Computed values

Formula & Space group & System & Functional & Remark & Result \\
\hline
wurtzite aluminum nitride & - & Fe$_{\mathrm{Al}}$ defect, charge +1, spin 2, about C3v symmetry, nucleus: Al with 4 N at 1.87 to 1.90 Å, 3.14 Å from the atom with the most spin, mean of 6 alike & r2SCAN on HSE06 geometries & - & Voronoi atomic spin population ρ 0.013 electrons \\
RhCl adsorbed on Rh(211) precovered with 15.0 O per nm² & - & 1.07 nm² cell & rev-vdW-DF2 & the surface itself rearranges; the layer rearranges into a higher form than its reference, and a lower one may exist; the search may have missed a lower arrangement of the layer & shortest Rh-Rh bond length at the adsorbate/surface interface 2.51 Å; shortest Cl–Rh bond length between adsorbate and surface 2.49 Å; intra-adsorbate Rh–Cl bond length 2.31 Å \\
W_Ti-doped TiO$_{2}$ anatase (I41/amd) at 6.25% Ti-site occupancy (1.8×10^21 cm^-3) & - & periodic dopants in the neutral charge state, lattice vectors of the r2SCAN-relaxed undoped host, spin-orbit effects omitted & LAK on r2SCAN geometries & not checked against measurements & change in VBM energy due to doping, with the host atom cores as reference -0.165 eV; unfolded weight at the valence band edge E$_{v}$ 98 %; W contribution to the valence band maximum 0.2 %; spin splitting at the top of the valence band (E$_{minority}$ − E$_{majority}$) 0.001 eV \\
amorphous mixed oxide of indium, gallium and zinc in the atomic proportions 3:2:1 & - & O atom (neighbours Ga at 1.80 Å (which has 4 O), Zn at 1.91 Å (5 O), Zn at 1.92 Å (4 O)), melt-quench model no. 5, without defects & LAK ΔSCF on r2SCAN geometries & not checked against measurements; a learned potential made the glass & XPS chemical shift ΔE$_{b}$ of the O 1s level relative to its mean in the defect-free film 0.05 eV \\
vanadium-doped 2H-WSe$_{2}$ (P63/mmc) at a doping concentration of 2.0×10²¹ cm⁻³ (12.5% of W sites) & - & neutral dopants periodically arranged in the layered bulk, cell fixed to the undoped r2SCAN+rVV10 one, spin-orbit interaction omitted & LAK on r2SCAN+rVV10 geometries & not checked against measurements & total magnetic moment per dopant 0.59 Bohr magnetons; on-site magnetic moment of vanadium 0.49 Bohr magnetons; contribution of V's neighbours to the magnetic moment -0.08 Bohr magnetons \\
hydroxylated monoclinic ZrO2(-111), with 4.5 bridging OH per nm² & - & surface Zr atom (bonded to 6 O; 1.3 Å below the adsorbate-free surface's top heavy atom) beside the adsorbed product of the step O-H* + (O)2Zr(NMe2)2* → (O)3Zr(NMe2)* + HNMe2 (earlier: Zr(NMe2)4 binds at O-H and loses NMe2 as HNMe2, then the grafted group loses NMe2 as HNMe2 to another O-H), coverage 0.75 per nm² & r2SCAN ΔSCF on r2SCAN+rVV10 geometries & its lab check passed, but had no case like this; its calibration, in a metal, may not carry over; the product may have lower forms; less sure, as electrons probably drifted into a level that the hole pulls down; less sure for a transition metal in a compound & E$_{B}$(Zr 3d5/2) (adsorbate-free surface E$_{vac}$ = 0, calibrated to one experimental line) 186.40 eV \\
non-crystalline In-Zn oxide of metal composition In:Zn = 1:1 & - & Zn atom (neighbours O at 1.88, 1.90 and 2.03 Å; H at 1.65 Å; nearest metal Zn at 2.90 Å; 1.65 Å from the defect) at an O vacancy holding one H (charge +1; as H on metal; the missing O was bonded to 1 In and 2 Zn; nearest metals Zn at 1.8 Å, In at 2.1 Å, Zn at 2.4 Å, Zn at 3.4 Å and Zn at 3.5 Å) & LAK on r2SCAN geometries & such values missed their lab check; a learned potential made the glass; the structure isn't a minimum in HSE06 & ⁶⁷Zn quadrupolar coupling constant C_Q -21.0 MHz; asymmetry η$_{Q}$ of the quadrupole coupling tensor 0.83 \\
diamond cubic silicon & - & Se$_{\mathrm{Si}}$-Sn$_{\mathrm{Si}}$, net spin moment: 0 μB for charge +2, 1 μB for charge +1 & r²SCAN & - & mass-weighted structural difference ΔQ = (Σ m$_{i}$ ΔR_i²)^½ between charge states +2 and +1 0.73 amu^½ Å; maximum displacement of any atom between the q = +2 and q = +1 geometries 0.04 Å \\
zinc-blende gallium phosphide & - & Sn$_{\mathrm{i}}$ defect, lowest-energy structure on the migration pathway & HSE06 & a rival form or path lies close; not checked against measurements & defect relaxation volume in charge state +2 at E$_{F}$ = E$_{VBM}$ 30.5 Å^3; relaxation volume ΔV$_{rel}$ of the +2 charge state, Fermi energy at the conduction band edge 24.1 Å^3 \\
cubic Nb (niobium) & Im$\bar{3}$m & freestanding 0.7 nm (110) film, 3 atomic planes, ordered array of 6.4 F adatoms per nm² on the upper surface, at 300 K, current flow in the [001] direction & r²SCAN & not checked against measurements & width-normalized ballistic conductance at ΔE$_{F}$ = -0.2 eV 12.6 G₀/nm; width-normalized ballistic conductance at ΔE$_{F}$ = -0.1 eV 12.4 G₀/nm; width-normalized ballistic conductance at ΔE$_{F}$ = +0.1 eV 11.7 G₀/nm; width-normalized ballistic conductance at ΔE$_{F}$ = +0.2 eV 11.7 G₀/nm \\
splitting of surface-bound WCl$_{5}$ into adsorbed WCl$_{4}$ and one chlorine adatom on the silicon-terminated (112) face of tetragonal WSi$_{2}$ precovered with 7.2 hydrogen atoms per square nanometer & - & A = 1.24 nm² & harmonic transition-state theory on r2SCAN+rVV10//rev-vdW-DF2 & the same calculation in rev-vdW-DF2 missed its lab check on clean surfaces' barriers; the layer rearranges into a higher form than its reference, and a lower one may exist; the surface itself rearranges; may be too fast, as any rise to the separated fragments isn't counted & log10 of the forward rate constant in s⁻¹ at 200 °C 4.3; log10 of the forward rate constant in s⁻¹ at 300 °C 5.7; log10 of the forward rate constant in s⁻¹ at 400 °C 6.6 \\
shorted capacitor of polar (Pca21) Hf0.5Zr0.5O2 (001) on Ti-ended TiN(111) and under Mo(110) & - & 8 cation planes thick, ordered alloy, rock-salt TiN and bcc Mo strained to fit the film, abrupt single-domain model, polarization counted from cubic fluorite & TASK on r2SCAN+rVV10 geometries & not checked against measurements; such voltages were far off in lab checks, mostly with the wrong sign & internal bias voltage at zero displacement field (top minus bottom electron barrier height) 1.01 V \\
hydroxyl-covered (0001) face of alpha-Al$_{2}$O$_{3}$ with 15.3 bridged OH groups/nm² & - & band of the O-H stretch of OH bonded to two Al (2 modes per cell) at the reacting site after the step O-H* + O-SiMe2(NMe2)* → (O)2SiMe2* + HNMe2 (earlier: SiMe2(NMe2)2 binds at O-H and loses NMe2 as HNMe2), simulation cell of 1.4 nm² & rev-vdW-DF2 & the product may have lower forms & average length of the stretching bonds 0.968 Å \\
α-niobium dioxide & - & Cl$_{\mathrm{i}}$ defect & r²SCAN & this charge state isn't settled & closest chlorine–niobium distance, charge state +3 2.38 Å; closest chlorine–niobium distance, charge state +1 2.39 Å; closest chlorine–oxygen distance, charge state -1 2.38 Å \\
clean, dimerized Si$_{0.5}$Ge$_{0.5}$(100) with p(2x2) dimer buckling & - & surface Si atom (bonded to Si and 2 Ge, and to C of the adsorbate; 0.5 Å below the adsorbate-free surface's top heavy atom) beside intact adsorbed hexafluorobutadiene, adsorption density 0.82 nm⁻² & r2SCAN on r2SCAN+rVV10 geometries & one random arrangement of the alloy & ground-state q$_{Bader}$(Si) 0.73 e; Bader charge of Si with the core hole (hole charge included) -0.31 e \\
amorphous mixed oxide of indium, gallium and zinc in the atomic proportions 1:3:6 & - & O atom (bonded to 1 Ga and 2 Zn; 3.47 Å from the defect) at an O vacancy holding one H (charge -1; as H on metal; the missing O was bonded to 1 Ga and 3 Zn; nearest metals Zn at 1.7 Å, Ga at 1.8 Å, Zn at 2.1 Å, Zn at 2.1 Å and Ga at 3.4 Å) & r²SCAN & not checked against measurements; a learned potential made the glass; it may ionize in a larger cell; metals trap two of the electrons, and in HSE06 such forms are almost never as stable as charge +1; without the cell's charged background, about 0.2 eV higher per unit of positive charge; with the core hole its sign may differ & initial-state O 1s core-level binding energy shift relative to the O average in the defect-free film -0.15 eV; O 1s binding energy shift without final-state effects, relative to the same atom in the absence of the defect -0.35 eV \\
Cl replacing Al at the coincidence-site interface joining the (111) face of Al$_{3}$Sc to the N-terminated (000$\bar{1}$) face of wurtzite AlN & - & 1 solute per 1.16 nm², 4:13 surface unit cell match, twist angle 13.9°, AlN strain 3.2% and 3.2% & r²SCAN & not checked against measurements; an idealized interface, with no sites tried inside the AlN; the conductor would break within itself first; the fracture surfaces are metastable & fracture-surface segregation energy of a substitutional solute relative to bulk Al$_{3}$Sc, solute on the Al$_{3}$Sc side (negative if bound) -4.47 eV \\
interstitial O near the interface of SiO2 on the polar faces of Al0.25Ga0.75N & - & 0.5 Å into the amorphous SiO2 from interface 2, the N face, (000-1), of Al0.25Ga0.75N against SiO2, bonded to 1 Ga + 1 Si at charge +2, bonded to 1 Ga + 1 Si at charge -2 & HSE06 & one site in one model; the defect moves or rebonds away from this site; this method missed its lab check & isotropic hyperfine coupling constant A$_{iso}$ of the 17O nucleus with the most spin density, charge state +1 -55.5 MHz \\
hydroxylated m-HfO$_{2}$(001) at a bridging OH coverage of 7.6 nm⁻² & - & C atom (in C4HF6; bonded to 2 F and C, and to O of the surface) of reacted hexafluorobutadiene (turned into C4HF6 (with H from the slab, on Hf and O)), adsorption density 0.95 nm⁻² & PBEsol ΔSCF on r2SCAN+rVV10 geometries & not checked against measurements; other products may be lower & chemical shift ΔE$_{b}$ of the carbon 1s binding energy relative to carbon bonded to 2 fluorine atoms and to carbon in C$_{4}$F$_{6}$ vapour 0.45 eV \\
Ar at the coincidence interface of Mo(110) with TiN(001) & - & one solute atom per 0.84 nm², matched at 12:10 surface cells, rotated by 26.2°, TiN strained by -1.9% and -4.1% & PBEsol & not checked against measurements; an idealized interface, with no sites tried inside the TiN & ΔE$_{seg}$ for the most stable segregation site, bulk Mo substitutional reference (negative = attractive) -3.02 eV \\
wet-etch step in which H$_{3}$PO$_{4}$ in water breaks the Sc-O bond of the Sc$_{2}$O$_{3}$ cluster model Sc(OH)$_{2}$(H$_{2}$O)-OSc(OH)$_{2}$(H$_{2}$O) & - & +3 explicit H₂O, c(etchant) = 1 mol/L, metal first coordinates the entering group, alternative to the most favorable path found & ωB97M-V/C-PCM//B3LYP-D4 & this method missed its lab check; a structure keeps a stray imaginary mode; the metal has fewer neighbors than in many solids, so may react far more easily than its film; the metal may hold too few waters; ωB97M-V's barriers on metals are below measured ones; forms with a further bridge, which can be much lower, were left out & ΔG‡ at 25 °C (maximum rise in G from the reactants or any prior minimum) 42.3 kJ/mol \\
bare InP(110) surface & - & reaction H2O → OH* + H* (dissociative adsorption), surface supercell of 1.47 nm² & transition-state theory on ωB97M-V//r2SCAN+rVV10 & r2SCAN+rVV10 missed its lab check on barriers & lg(k/s⁻¹), adsorbed state → TS, at 400 °C 2.0 \\
(101) surface of α-cristobalite SiO$_{2}$ with 4.9 Q³ silanols/nm² & - & band of the Si-O stretch of OH bonded to Si (mixed with the bend of OH bonded to Si; motion of the slab's own bonds; the lower in wavenumber of 2 such; 2 modes per cell) at the reacting site before the step O-MoOCl3* + H2O → O-MoOCl2(OH)* + HCl (earlier: MoOCl4 binds at O-H and loses Cl as HCl), simulation cell of 1.6 nm² & r2SCAN+rVV10 & less sure, as it couples to atoms that were held & share of the assigned vibration in the band 47 % \\
Hf(NH$_{3}$)I$_{4}$(ads) on HfN(100) with Hf/N termination & - & - & RPBE//rev-vdW-DF2 & the same calculation in rev-vdW-DF2 missed its lab check & formation energy referenced to solid Hf and gas-phase HI, NH$_{3}$ and H$_{2}$ -8.27 eV \\